Simulation summary

Task: estimate the DD-r2SCAN result for B_{Hf} in m-hafnium oxide (net spin 2 μB at charge +1 and 1 μB at charge 0) (remark: it has rearranged away from the named sites; the same atoms are lower as another defect; the host also self-traps holes; such values missed their lab check).
Answer: vertical photoionization energy for hole emission from charge state +1 2.36 eV